Calculated properties

Task: estimate the rev-vdW-DF2 result for HfZr3S3Se5 (Cm, monoclinic).
Answer: heat of formation -1.49 eV atom⁻¹

Task: estimate the rev-vdW-DF2 result for W3TiSe8 (P-6m2, hexagonal).
Answer: heat of formation -0.66 eV atom⁻¹

Task: estimate the vdW-DF-C09 result for Hf5ZrAlAs2 (Amm2) (remark: doubtful: it includes the strain energy of another functional's geometry).
Answer: heat of formation -0.64 eV atom⁻¹

Task: estimate the PBEsol result for ZnHg3STe3 (R3m, rhombohedral).
Answer: heat of formation -0.17 eV atom⁻¹

Q: What does LDA give for Na4In4As3P (P1) (remark: doubtful: it includes the strain energy of another functional's geometry)?
A: The heat of formation is -0.33 eV atom⁻¹.

Q: What does PET-OMat-S (machine-learned potential) give for Ta3MoCo3Al (P-6m2, hexagonal)?
A: The heat of formation is 0.12 eV atom⁻¹.

Task: estimate the rev-vdW-DF2 result for RuTeCl (P-1, triclinic) (ordering with P-1 symmetry, 54% of pairs unlike).
Answer: heat of formation -0.28 eV atom⁻¹

Q: What does PBEsol give for Nb3Ru4Sn (R-3m)?
A: The heat of formation is -0.22 eV atom⁻¹.